compound; space group; theory; remark; result
VC10N2H8F3; I222; r²SCAN+rVV10 and HSE06; signs depend on the cell's orientation; "e14 0.14 C m⁻²; e25 -0.02 C m⁻²; e36 -0.01 C m⁻²"
Ag2InAsS4; P1; DFT (r2SCAN); signs depend on the cell's orientation; "e31 0.66 C m⁻²; e32 -0.25 C m⁻²; e33 -0.01 C m⁻²; e34 0.34 C m⁻²; e35 0.60 C m⁻²; e36 0.07 C m⁻²"